Computed values

Formula, Space group, System, Method, Remark, Result
(110)-oriented SiSe2 surface, #122, 10.0 Å film, PBE, -, IP 6.17 eV
TiSiC2, R3m, -, LDA, -, calculated largest energy gap near the Fermi level 1.212 eV; calculated ε(lowest unoccupied) − ε(highest occupied) 1.212 eV
MgCdZn3O5, Cm, -, PBEsol, doubtful, hole eff. mass (directional harmonic avg.) 0.428 m_0
(010)-oriented Cu2Al5 surface, #2, 5.7 Å film, LDA, -, mean nearest-neighbor separation 2.543 Å; z_max − z_min of the slab's atomic positions 4.916 Å; minimum distance between any two atoms 2.511 Å